Al substituting for Si (site 3 of 4) in GeSi2C3 in P3m1 (25% Al) was studied in DFT (r2SCAN) (remark: doubtful), where its net spin magnetization integrated over the cell equals 0.260 μ_B and its highest spin moment of any atom equals 0.132 μ_B. Ge substituting for P (site 1 of 2) in Al5P2As2Sb in Imm2 (1 in 6) was studied in hybrid DFT (HSE06) (remark: doubtful), where its net spin magnetization integrated over the cell equals 0.945 μ_B. A Vac_Hf (q = 0) center (site 1 of 2) in BaSr2Hf3O9 (barium strontium hafnium oxide) in P4/mmm (supercell of 30 atoms) was studied in DFT-PBEsol, where its net spin magnetization integrated over the cell equals 3.904 μ_B and its highest spin moment of any atom equals 0.465 μ_B. Within DFT-PBE, V substituting for Mo in a sheet of WMoS4 (under +2% of biaxial strain in its plane, 25% V) (remark: doubtful: the moment doesn't fit the electron count, so bands are partly filled on this k-mesh) is found to have a net spin magnetization integrated over the cell of 0.500 μ_B and a highest spin moment of any atom of 0.260 μ_B. A Si_N center in ScGaN2 (scandium gallium nitride) in R-3m (1 out of 14) was studied in DFT (LDA) (remark: doubtful), where its net spin magnetization integrated over the cell equals 0.296 μ_B and its highest spin moment of any atom equals 0.042 μ_B. Within WC, a neutral Nb vacancy in 2H-LiNbS2 in P63/mmc (32-atom cell) (remark: doubtful) is found to have a net spin magnetization integrated over the cell of 0.003 μ_B and a highest spin moment of any atom of 0.001 μ_B. Within SCAN, a Vac_Sb (q = 0) center (site 1 of 2) in Al6PAs3Sb2 in Pmm2 (supercell of 24 atoms) (remark: doubtful) is found to have a net spin magnetization integrated over the cell of 0.990 μ_B. A N_O center (next to 2 Al and 2 Y) in YAlO3 (yttrium aluminum oxide) in R32 (16.7% N doping) was studied in DFT (r2SCAN), where its net spin magnetization integrated over the cell equals 1 μ_B and its highest spin moment of any atom equals 0.594 μ_B. Within DFT (r2SCAN), a Ge_Bi center (6-fold site) in LaBi2FeO6 (lanthanum bismuth iron oxide) in R3 (1 out of 6) is found to have a net spin magnetization integrated over the cell of 14 μ_B and a highest spin moment of any atom of 3.883 μ_B. Within DFT (r2SCAN), a Vac_S (q = 0) center (site 2 of 3) in TiMoS3Te in P3m1 (supercell of 24 atoms) (remark: doubtful) is found to have a net spin magnetization integrated over the cell of 0.001 μ_B. Within DFT (LDA), a neutral Zr-on-Co antisite (site 1 of 2) in Zr6Co7Al16 in Fm-3m (29-atom cell) (remark: doubtful) is found to have a net spin magnetization integrated over the cell of 0.000 μ_B. A H_i (q = 0) center in LaCoSi (lanthanum cobalt silicide) in P4/nmm (supercell of 24 atoms) was studied in DFT (r2SCAN) (remark: doubtful), where its net spin magnetization integrated over the cell equals 2.515 μ_B. A Ti_In center in chalcopyrite CuInSe2 in I-42d (1 out of 8) was studied in DFT-PBE, where its net spin magnetization integrated over the cell equals 0.926 μ_B and its highest spin moment of any atom equals 0.856 μ_B. Within DFT (r2SCAN), Cd substituting for Ga in In2ScGaO6 in R3 (1 in 4) is found to have a net spin magnetization integrated over the cell of 1 μ_B and a highest spin moment of any atom of 0.115 μ_B. Within DFT-PBEsol, a Vac_Al (q = 0) center (site 3 of 3) in ScAl3O6 (scandium aluminum oxide) in R3 (supercell of 40 atoms) is found to have a net spin magnetization integrated over the cell of 3 μ_B and a highest spin moment of any atom of 0.258 μ_B. A P_Se center (site 1 of 4) in In3GaSe4 (indium gallium selenide) in P3m1 (1 out of 16) was studied in PBE+D3 (remark: doubtful), where its net spin magnetization integrated over the cell equals 0.164 μ_B and its highest spin moment of any atom equals 0.042 μ_B. A Sb_Se center in Mg2Zn2S3Se in P3m1 (1 out of 4) was studied in DFT (r2SCAN) (remark: doubtful: the moment doesn't fit the electron count, so bands are partly filled on this k-mesh), where its net spin magnetization integrated over the cell equals 0.556 μ_B and its highest spin moment of any atom equals 0.107 μ_B. Within LAK, a Ge_N center in zinc-blende AlN (1 out of 16) is found to have a net spin magnetization integrated over the cell of 1 μ_B and a highest spin moment of any atom of 0.325 μ_B. A C_N center (next to 4 Ga) in Ga2AlN3 (gallium aluminum nitride) in P3m1 (biaxially strained by +4.5% in the (0001) plane ({111} in cubic notation), substituted fraction 1/12) was studied in optB88-vdW (remark: doubtful: the moment doesn't fit the electron count, so bands are partly filled on this k-mesh), where its net spin magnetization integrated over the cell equals 0.542 μ_B and its highest spin moment of any atom equals 0.215 μ_B. A Vac_Mg (q = 0) center in MgFeF4 (magnesium iron fluoride) in Cmmm (supercell of 24 atoms) was studied in DFT-PBE, where its net spin magnetization integrated over the cell equals 18 μ_B and its highest spin moment of any atom equals 3.985 μ_B. Within DFT-PBE, a Fe_Ga center (site 2 of 3) in Ga5AlAs6 (gallium aluminum arsenide) in P2 (1 out of 10) (remark: doubtful: the moment doesn't fit the electron count, so bands are partly filled on this k-mesh) is found to have a net spin magnetization integrated over the cell of 4.383 μ_B and a highest spin moment of any atom of 3.124 μ_B. Within DFT (r2SCAN), a H_i (q = 0) center in Mg4SnSi3N8 in P-4 (supercell of 32 atoms) is found to have a net spin magnetization integrated over the cell of 1 μ_B and a highest spin moment of any atom of 0.252 μ_B. Within DFT-PBEsol, a Vac_Si (q = 0) center (next to 1 Ge and 3 Si) in GeSi7 in P-43m (supercell of 32 atoms) (remark: doubtful: the moment doesn't fit the electron count, so bands are partly filled on this k-mesh) is found to have a net spin magnetization integrated over the cell of 0.511 μ_B and a highest spin moment of any atom of 0.041 μ_B. A Zn_Li center in LiF (lithium fluoride) in Fm-3m (1 out of 27) was studied in DFT-PBEsol, where its net spin magnetization integrated over the cell equals 1 μ_B and its highest spin moment of any atom equals 0.216 μ_B.